Calculated properties

Formula, Symmetry, Case, Method, Remark, Computed band gap at a rigid opening of 0.15 Å [eV], Computed band gap at a rigid opening of 0.3 Å [eV], Computed band gap at a rigid opening of 0.45 Å [eV], Computed band gap at a rigid opening of 0.6 Å [eV], Computed band gap at a rigid opening of 0.8 Å [eV], Computed band gap at a rigid opening of 0.88 Å [eV]
Bi2Te3, R-3m, "decohesion between adjacent (0001) planes, tetradymite structure, both surfaces Te-terminated, split across an interplanar spacing of 2.97 Å", r²SCAN+rVV10, on a k-mesh that may miss the band edges, 0.72, 0.76, 0.78, 0.79, 0.80, 0.81